ZrIn₂Ga (space group P4/mmm, #123) | PET-OMAD-S (machine-learned potential) | volume 20.1 Å³ per atom
strontium triarsenide (SrAs₃) (space group C2/m, #12) | r2SCAN | volume 26.0 Å³ per atom
MgPb₂Sn₂Te₅ (space group Imm2, #44) | HSE12 | calculated band gap 0.66 eV
PbSi4C3Ge2 (space group Cm) | PET-OMAD-S (machine-learned potential) (remark: without LO-TO splitting) | highest zone-center phonon 818 cm⁻¹
SrLaPd₂P₂ (space group P3̄m1, #164) | PET-MAD-S 1.6 (machine-learned potential) (remark: without LO-TO splitting) | highest zone-center phonon 239 cm⁻¹
Ge₃Si₆C (space group Cm, #8), +1.5% uniaxial strain along [001] | PBEsol (remark: without LO-TO splitting) | highest zone-center phonon 620 cm⁻¹
cubic strontium fluoride, +4.5% shear strain between [001] and [110] | r2SCAN | mean distance to the nearest neighbour 2.479 Å | shortest distance from Sr to its first shell of neighbours 2.479 Å | longest distance from Sr to its first shell of neighbours 2.544 Å
TbGeBi (space group Cmcm) | HSEsol | calculated band gap 0.00 eV
MgCd₃Zn₂Se₆ (space group P3m1, #156) | r2SCAN+rVV10 | hole mass (harmonic mean over directions) 0.381 m_e
CoSi (space group Pnma), -1.2% biaxial strain in the (001) plane | r2SCAN | lowest optical phonon at the zone centre (negative if imaginary) 151.0 cm⁻¹
Al₂Cl₂I₃Br (space group P1, #1) | r2SCAN+D3(BJ) | hole mass (harmonic mean over directions) 1.643 m_e | highest zone-centre vibration of the computed cell 370.6 cm⁻¹ | energy of mixing from AlClBr2 and AlClI2 in the P1 structure 10.01 meV/atom
AgAuZnGeSe4 (space group I-4) | N12-SX | electron effective mass 0.07 electron masses
NiAuIn₄ (space group P4/mmm, #123) | SevenNet-0 (machine-learned potential) | formation energy -0.20 eV per atom
Mg₂Cd₃SeTe₄ (space group R3m, #160) | PET-MAD-S 1.6 (machine-learned potential) | volume 33.2 Å³ per atom
KLi₂As (space group R3̄m, #166) | PBEsol | bulk modulus 21 GPa
Cs₂AgAuTiS₄ (space group C222, #21), at 1.5 GPa | r2SCAN+SOC | volume 26.5 Å³ per atom
kotulskite (PdTe) (space group P63/mmc) | PET-OMat-S (machine-learned potential) (remark: without LO-TO splitting) | highest zone-center phonon 168 cm⁻¹
Ta₄Mo (space group R3̄m, #166) | HSE03 | density of states within about 0.2 eV of the Fermi level 0.905 states/eV per atom
Ca₃SbBr₃ (space group Pm3̄m, #221) | r2SCAN | formation energy -2.03 eV per atom
L12 TiCo₃, -1.2% biaxial strain in the (110) plane | BLYP+SOC | calculated band gap 0.00 eV
Ba2IrZnO6 (space group Fm-3m), at 6 GPa | HSE06 (remark: not the ground state) | largest spin moment on one atom 1.384 μB
CsKCd2As2 (space group P4mm) | PBEsol | bulk modulus 22 GPa
Sr₂Mn₂OTe₂F₂ (space group I4/mmm, #139), -1% uniaxial strain along [110] | CHGNet 0.3.0 (machine-learned potential) | lowest optical phonon at the zone centre (negative if imaginary) 16.21 cm⁻¹
CdZn₄STe₄ (space group I4̄, #82), on the lattice of MgZn4STe4 | PBEsol (remark: doubtful) | static dielectric constant 11.6
Nb₃W₂ (space group R3̄m, #166) | PBEsol | calculated band gap 0.00 eV
Y₄MoAl₃ (space group I4/mmm, #139) | OFR2 | density of states within about 0.2 eV of the Fermi level 0.680 states/eV per atom
MgAu5As (space group P4/mmm) | PBEsol | volume 18.1 Å³ per atom
ZnPt₂Si₂ (space group C2/m, #12) | HSE06 | lowest optical phonon at the zone centre (negative if imaginary) 63.24 cm⁻¹
BaAu₂Al₃ (space group P6/mmm, #191) | PBEsol | resistivity times mean free path, ρλ (in the basal plane) 14.20 10⁻¹⁶ Ω m² | resistivity times mean free path, ρλ (along c) 12.27 10⁻¹⁶ Ω m² | Poisson's ratio (Hill average) 0.287 | longitudinal speed of sound in a polycrystal 4.119 km/s | transverse speed of sound in a polycrystal 2.251 km/s | elastic Debye temperature 272.1 K
TiZnAl (space group Immm) | vdW-DF3-opt2 | density of states within about 0.2 eV of the Fermi level 0.405 states/eV per atom
AgNaCdSiS4 (space group I-4) | MACE-MPA-0 (machine-learned potential) | elastic constant C44 14.38 GPa | Poisson's ratio (Hill average) 0.360 | longitudinal speed of sound in a polycrystal 4.280 km/s | transverse speed of sound in a polycrystal 1.999 km/s | elastic Debye temperature 232.4 K
KLiSe (space group P6̄m2, #187), on the lattice of KLiS | HSE06 | calculated smallest direct gap 3.462 eV